Computed values

According to HSE06+D3, antimonyl bromide (SbOBr) in P4/nmm, No. 129 has a theoretical minimum vertical gap between the valence and conduction bands of 2.83 eV, a bandgap calculated with spin–orbit coupling (SOC) of 2.17 eV, a density ρ of 6.35 g/cc and a decomposition energy ΔE_d (compound minus competing phases) of 22 meV/atom.

According to r2SCAN, Ga2MgPbN4 in I-42m, No. 121 has a volume of 13.1 Å³/atom.